First-principles data

Q: What does DFT-PBEsol give for InBP2 (P-4m2, no. 115)?
A: The near-Fermi-level density of states (DOS, window half-width ≈ 0.2 eV) is 0.083 states/eV per atom, the G_VRH is 47.26 GPa, the Young's modulus (Voigt–Reuss–Hill average) is 122.5 GPa, the elastic constant C11 is 159.4 GPa, the elastic constant C12 is 61.92 GPa and the elastic constant C13 is 68.65 GPa.

Task: estimate the DFT (r2SCAN) result for SnHf3O8 (I212121, no. 24).
Answer: energy relative to the ordered C222 structure -0.952 meV atom⁻¹

Task: estimate the SevenNet-l3i5 (machine-learned potential) result for PtIr3SiGe3 (Pm) (remark: without LO-TO splitting).
Answer: highest-frequency Γ mode without LO–TO splitting 344 cm⁻¹

Task: estimate the DFT-PBE result for InScN2 (R-3m, no. 166) (-1.5% axial strain in the [0001] direction).
Answer: lattice parameter a 3.292 Å, unit cell dimension c 15.51 Å, mass per unit volume 6.424 g/cm³, average nearest-neighbor distance ⟨d_NN⟩ 2.280 Å, shortest In nearest-neighbour distance 2.340 Å and maximum first-shell In–neighbour separation r_max 2.340 Å

Q: What does PET-OMat-S (machine-learned potential) give for Sn2RbCsI6 (P4/mmm, no. 123)?
A: The ΔH_f is -1.04 eV/atom.

Task: estimate the DFT-PBEsol result for Cr4InAgSe8 (F-43m, no. 216) (-2.25% biaxial (111) strain at constant perpendicular cell length).
Answer: net magnetic moment μ 0.85 μB per atom

Task: estimate the DFT-PBE result for Al2GaP2As (Imm2, no. 44) (under +4.5% shear between [001] and [100]).
Answer: strain energy 7.891 meV atom⁻¹ and σ_shear 2.565 GPa

Task: estimate the DFT (LDA) result for TiBaO2S (Pm, no. 6) (-2.4% axial strain in the [010] direction) (remark: doubtful).
Answer: m_e* 0.63 m₀